Calculated properties

crystal, space group, case, functional, remark, result
aqueous peracetic acid oxidizing the Ge-Ge bond of the SiGe model cluster Ge(GeH3)(SiH3)(OH)-GeH3, -, "extra explicit H2O: 3, etchant: 1 mol/L, mechanism: one-step oxidation", r2SCAN-D4/SMD//B3LYP-D4, this method missed its lab check; the change with temperature is unreliable; another saddle is lower in this method; ωB97M-V's barriers for Ge and SiGe are far above those from measured etch rates, log10 of the Eyring rate constant per bond (s⁻¹) at 80 °C and 1 M etchant -0.5
hydroxylated m-ZrO2(001) surface at a bridging OH coverage of 7.5 nm⁻², -, "band of the antisymmetric deformation of CH3 bonded to Si (6 modes per cell) at the reacting site after the step O-H* + SiMe3(NMe2) → O-SiMe3* + HNMe2, 1.1 nm² surface cell", rev-vdW-DF2, such values missed their lab check in r2SCAN+rVV10; the product may have lower forms, harmonic freq. (intensity-weighted avg.) 1414 cm⁻¹
interstitial fluorine just below the Ni/Si-terminated (010) surface of NiSi, -, "axis convention b < a < c, 10.4 F atoms per nm² (6 per cell), most weakly bound atom in the most stable subsurface site at 2.15–4.3 Å, other atoms of the layer left on the surface", rev-vdW-DF2, "a whole plane shifted sideways, so it may depend on the slab's size; metastable, as a structure with a displaced host atom lies lower", "F local vibrational mode (LVM) frequency, lowest of three, host frozen 183 cm⁻¹; middle of the three vibrational frequencies of F (host atoms fixed) 263 cm⁻¹; highest of the three F normal-mode frequencies in a rigid host 532 cm⁻¹"
"hydroxylated m-HfO2(-111) surface with terminal OH, bridging OH and H2O coverages of 2.3, 2.3 and 2.3 nm⁻²", -, "surface Hf atom (bonded to 7 O, and to F of the adsorbate; 2.4 Å below the adsorbate-free surface's top heavy atom) beside reacted F2 (split into 2 × F (on Hf)), θ = 0.76 nm⁻²", r2SCAN+rVV10, other products may be lower, d_min(Hf–O) 2.02 Å; largest bonded Hf–O distance 2.61 Å; hafnium–fluorine bond distance to the adsorbate 2.09 Å
"initially bare Ge(100), with buckled dimers (p(2×2)), then modified (added O: 0.8 per nm²)", -, "recoil ejection of O from the surface, kick along the outward normal to the O atom, which has 2 O-Ge bonds to the surface and is outermost, 1.28 nm² cell at 0 K", r2SCAN molecular dynamics, this method missed its lab check on differences between elements' cohesive energies, Eth for recoil ejection 6.73 eV; recoil-threshold to frozen-atom-removal energy ratio 1.10
the gas-phase ligand exchange Sn(N(CH3)2)4 + Al(CH3)3 → Sn(N(CH3)2)3(CH3) + Al(N(CH3)2)(CH3)2, -, -, ωB97X-D3(BJ), -, distance between the newly bonded Sn and C atoms in the first product 2.12 Å; Mayer bond index for the Sn-C bond formed in the first product 1.09; partial atomic charge (Hirshfeld) on Sn in product 1 0.63 e; new Al–N bond length in the second product 1.78 Å; Mayer's bond order for the new aluminum-nitrogen bond in the second-listed product 1.14; q_Hirshfeld(Al) in product 2 0.57 e
amorphous Mo2C with one Mo atom replaced by Sb, -, mean of the per-site values, PBEsol on r2SCAN geometries, not checked against measurements; a learned potential made the glass; some hops differ from the host atom's; only 2 sites gave a value; sites were chosen for an easy hop of the host's atom, relative activation energy for vacancy hopping vs Mo (barrier difference less binding) -0.77 eV
"H2S/zb-ZnS(110) (one molecule per top-layer Zn, 1/3 dissociated into SH and H)", -, "band of the wag of SH2 bonded to Zn (mixed with the rock of SH2 bonded to Zn; the higher in wavenumber of 2 such; one mode per cell) at the reacting site after the step S-H* + SiMe3(NMe2) → S-SiMe3* + HNMe2, 1.2 nm² surface cell", PBEsol, the product may have lower forms, harm. freq. 807 cm⁻¹
pristine Cu(111), -, "gain peak (mostly the C-H stretch of CH bonded to two C and Ru) in the infrared difference spectrum (after less before, reacting groups only, field normal to the surface, 20 cm-1 line width) of the step RuCp2 → Ru(C5H5)* + C5H5*, 0.9 nm² surface cell", r2SCAN+rVV10, such values missed their lab check in r2SCAN+rVV10; the product may have lower forms, harm. freq. 3232 cm⁻¹
first transition state in the aqueous oxidation of the Si-C bond of Si(OH)F2-CH3 (a cluster model of a low-k organosilicate) by H2SO5, -, "3 further explicit waters, etchant at 1 mol/L, its parts already together, multistep oxidation; at this point: Si-O forms and 2 H transfers", B3LYP-D4/C-PCM, -, Si-C bond distance (bond to the leaving group) 1.841 Å; absolute value of the imaginary frequency 196 cm⁻¹; bond-forming Si–O distance 2.116 Å; forming bond–leaving group bond angle 85 degrees
3C-SiC, No. 216, "vanadium at the Si position, net spin moment: 1 μB for charge 0, 2 μB for charge -1", HSE06, -, (0/−1) level relative to the valence band maximum 2.07 eV; (0/−1) level's depth below the conduction band minimum 0.16 eV
β-Si3N4(0001) with 6.0 NH2/nm² and 6.0 NH/nm², -, "band of the antisymmetric Si-N stretch of NH bonded to two Si (2 modes per cell) at the reacting site before the step N-H* + HfBr4 → N-HfBr3* + HBr, 1.5 nm² surface cell", PBEsol, "not checked against measurements; less sure, as it couples to atoms that were held", IR intensity per cell with the field normal to the surface 4.6 km/mol
β-Ga2O3, -, "Au at the Ga position, 6-fold O-coordinated Ga site, mean distance 2.00 Å, total magnetic moment 1 μB for q = -1 and 0 μB for q = -2", HSE06, "it has rearranged away from the named sites; a lower electronic state was found; one vibration describes it poorly; such barriers missed their lab check, and real ones can be far lower", "Eb,n (classical, CC diagram, q = -1 before capture) 0.46 eV; activation barrier for capture of an electron at charge -1, Marcus model 0.19 eV"
low-cristobalite SiO2(101) with 4.9 single silanol groups per square nanometre, -, "reaction O-Zr(NMe2)3* + OH → O-Zr(NMe2)2(NMeCH2)* + H2O (hydrogen abstraction by a radical; following O-H* + Zr(NMe2)4 → O-Zr(NMe2)3* + HNMe2; the grafted Zr is bonded to one O and one OH of the surface), 1.63 nm² supercell", RPBE//r2SCAN+rVV10, not checked against measurements; no saddle was found; the starting surface has a lower form, "overall barrier height, largest energy difference between any state and a later, higher one, counting desorption 0.05 eV"
OsAl, No. 221, "Cd at the Al position, rich limits from the elemental reference phases or the onset of spontaneous vacancy formation, neglecting secondary compound phases", r2SCAN, not checked against measurements, "solution energy of Cd under Os-rich conditions, relative to bulk Cd 2.66 eV; solution energy of Cd under Al-rich conditions, relative to bulk Cd 3.54 eV"
hafnon (HfSiO4), -, "Y at the Hf position paired with Y at the Hf position, charge 0, spin 1, about C2h symmetry, nucleus: Hf with 8 O at 2.10 to 2.30 Å, 4.14 Å from the atom with the most spin, mean of 2 alike", PBEsol on HSE06 geometries, the isotropic part lacks core polarization, isotropic hyperfine coupling constant of ¹⁷⁷Hf -1.12 MHz; ¹⁷⁷Hf dipolar HFC A_dip (A∥ = A_iso + 2A_dip) 0.11 MHz
clean anatase TiO2(101), -, "F atom (in F3Si; bonded to Si; one of 2 alike) of reacted SiF4 (split into F3Si (on O and Ti) and F (on Ti)), θ = 0.86 nm⁻²", r2SCAN ΔSCF on r2SCAN+rVV10 geometries, "its lab check passed, but had no case like this; other products may be lower", BE(F 1s) relative to E_vac of the surface prior to adsorption (single-line experimental calibration) 692.52 eV
A-La2O3, -, "Sb at the La position, total magnetic moment 1 μB for q = -1 and 0 μB for q = -2, metastable configuration at q = -1", HISS, one charge is never the lowest (negative U); such values missed their lab check, vertical emission energy for radiative capture of an electron by the defect in charge state -1 0.96 eV; vertical electron photoionization energy of the defect in charge state -2 3.16 eV
amorphous In-Zn oxide (In:Zn = 1:1), -, "Zn atom (bonded to 4 O at 1.95 to 2.00 Å) (the higher in coupling of 2 such), defect-free, quenched sample 7", HSE06 on r2SCAN geometries, such values missed their lab check; a learned potential made the glass, nuclear quadrupole coupling constant C_Q of ⁶⁷Zn 17.4 MHz
reaction CpH* → (Cp)* + H* on Si-terminated HfSi(210) (axes b < c < a), -, -, r2SCAN+rVV10//rev-vdW-DF2, not checked against measurements, reaction energy at infinite separation of the adsorbed species -0.66 eV
TaN, No. 189, interstitial Na diffusion, r2SCAN, -, "QB(Na, TS) from Bader charge analysis 0.77 e; magnetic moment of Na at the transition state 0 Bohr magnetons; relaxation volume ΔV_rel at the transition state 18.2 Å3; minimum Na-N distance at the transition state 1.96 Å; minimum Na-Ta distance at the transition state 2.09 Å"
Co, No. 225, "kink on the close-packed B-type step (triangular microfacet) on the (111) surface, modeled as a stepped and kinked (13 15 7) surface, not reconstructed, inter-kink distance = 8.6 Å, terrace width = 7.1 Å", r2SCAN+rVV10 on rescaled PBEsol geometries, this method missed its lab check, E_kink 156 meV; average thermal kink spacing estimated at 25 °C for non-interacting kinks 53 nm; average thermal kink spacing estimated at 200 °C for non-interacting kinks 5.9 nm; average thermal kink spacing estimated at 400 °C for non-interacting kinks 2.0 nm
"Si nitride Si-N bond cleavage by H2F3⁻ (Si(NHSiH3)2(NH2)-NHSiH3 cluster, aqueous phase)", -, "3 additional explicit H₂O, etchant at 1 mol L⁻¹, associative reaction path", ωB97M-V/C-PCM//B3LYP-D4, "this method missed its lab check; probably overstates the barrier, as another protonated group would leave first; ωB97M-V's Si-N barriers are far below those from measured etch rates", activation free energy at 25 °C (largest rise from the reactants or any earlier minimum) 42.9 kJ mol⁻¹; log10 of the Eyring rate constant per bond (s⁻¹) at 25 °C and 1 M etchant 5.3
"Si(100)-(2×1), with one OH and one H on each dimer, and every OH on the same side of the row, after 3.4 exchanges per nm² of OH for Cl", -, "one impact of a neutral 25 eV Ar atom, incident at 0° to the surface normal, trajectory 1.39 Å from Cl (height 1.9 Å above the top) and 1.74 Å from Si (depth 0.1 Å below the top), 0 K slab, snapshot at peak projectile force", PBEsol on r2SCAN geometries, "not checked against measurements; one trajectory, not a mean", "relative potential energy (reference: substrate at rest, projectile far from the surface) 5.81 eV"
amorphous oxide of In and Ga in the atomic ratio 1:1, -, "O atom (bonded to 1 In and 2 Ga at 1.78 to 2.14 Å), sample 8, generated by quenching, no defect introduced", r2SCAN, such values missed their lab check; a learned potential made the glass, electric quadrupole coupling constant C_Q of the O-17 nucleus 5.97 MHz; η (EFG) 0.62
amorphous In-Zn oxide (In:Zn = 1:5), -, "Zn atom (bonded to 4 O at 1.93 to 2.11 Å), defect-free, quenched sample 5", r2SCAN, such values missed their lab check; a learned potential made the glass, nuclear quadrupole coupling constant C_Q of ⁶⁷Zn 21.5 MHz; η (EFG) 0.88
"Si nitride Si-N bond cleavage by OH⁻ (SiF3-NHSiH3 cluster, aqueous phase)", -, "1 extra explicit H2O, 1 M etchant, associative mechanism", ωB97M-V/SMD//B3LYP-D4, this method missed its lab check; with so few waters the barrier may be far off; ωB97M-V's Si-N barriers are far below those from measured etch rates, in vacuo electronic energy contribution to the free energy of activation at 25 °C 91.7 kJ mol⁻¹; continuum solvation contribution to the Gibbs energy of activation at 25 °C -15.0 kJ mol⁻¹; contribution of the zero-point energy change to the free energy of activation at 25 °C -7.5 kJ mol⁻¹; ΔH_therm contribution to ΔG‡(25 °C) -4.7 kJ mol⁻¹; entropic contribution (−TΔS‡) to the Gibbs free energy of activation at 25 °C 10.4 kJ mol⁻¹
La on Ti's site in a stack of amorphous HfO2 between TiN(001) electrodes, -, "0.7 Å from the electrode's outer plane at interface 1, at a site bonded to 5 N + 1 O, 8.6×10¹³ per cm²", HSE06, one site in one model; only its sign was checked against measurements, electron Schottky barrier shift (positive if the effective work function rises) -0.08 eV
surface step MoO2Br2* + Si* → MoO2Br* + SiBr* on the Si-terminated Mo3Si(110) surface carrying 17.7 preadsorbed Si per nm², -, supercell area of 1.35 nm², rev-vdW-DF2, "this method missed its lab check on clean surfaces' barriers; the surface itself rearranges; an adsorbed state may be short-lived; the layer rearranges into a higher form than its reference, and a lower one may exist; the search may have missed a lower arrangement of the layer; a lower path, on which other bonds change too, may exist; a lower minimum lies just before the saddle", ΔE‡ from the separately adsorbed reactants 0.28 eV
Lu2Ni2In, No. 65, with lattice parameters ordered a < b, PBEsol, not checked against measurements, "electron-phonon coupling strength λ 0.255; λtr along the a axis 0.259; transport electron-phonon coupling constant λtr along b 0.242; transport EPC constant λtr (c axis) 0.299; logarithmic mean phonon energy, ω_log 12.2 meV"
amorphous oxide of Ga and Zn in the atomic ratio 5:1, -, "O atom (of a hydroxyl; neighbours Ga at 1.89 Å (which has 4 O), Ga at 1.92 Å (4 O); H at 0.972 Å; 0.97 Å from the defect) at interstitial H (charge +1; as a hydroxyl; nearest metals Ga at 2.4 Å, Ga at 2.5 Å, Ga at 2.9 Å, Ga at 3.1 Å and Zn at 3.3 Å)", LAK on r2SCAN geometries, such values missed their lab check; a learned potential made the glass, electric quadrupole coupling constant C_Q of the O-17 nucleus 6.98 MHz; η (EFG) 0.85
"Ca-doped m-ZrO2 (P21/c), 6.25 cat% Ca, with 3.12% compensating O vacancies", -, "epitaxially strained to the (001) plane of the polar phase at +2% biaxial strain, in its own lowest-energy orientation, single Zr30Ca2O62 SQS", r2SCAN+rVV10, not checked against measurements, smallest pseudocubic lattice constant 5.172 Å; intermediate axis length of the pseudocubic unit cell 5.193 Å; longest pseudocubic lattice constant 5.325 Å